DFT results

r2SCAN+rVV10 predicts that a shorted capacitor of wurtzite Al0.67Sc0.33N (0001) between Pt(111) electrodes (8 cation planes thick, ordered alloy with zigzag chains of the rarer cation, fcc Pt strained to fit the film, abrupt single-domain model, polarized from bottom to top, with one N vacancy in the layer of cation plane 7 from the bottom, one per 55 Å², neutral cell, planes counted from the interface that the polarization points away from) (remark: not checked against measurements) has an energy shift of the bands in cation layer 1 upon defect formation (E$_{F}$ set to zero) of -0.09 eV, an energy shift of the bands in cation layer 2 upon defect formation (E$_{F}$ set to zero) of -0.18 eV, an energy shift of the bands in cation layer 3 upon defect formation (E$_{F}$ set to zero) of -0.30 eV, an energy shift of the bands in cation layer 4 upon defect formation (E$_{F}$ set to zero) of -0.44 eV, an energy shift of the bands in cation layer 5 upon defect formation (E$_{F}$ set to zero) of -0.55 eV and an energy shift of the bands in cation layer 6 upon defect formation (E$_{F}$ set to zero) of -0.59 eV.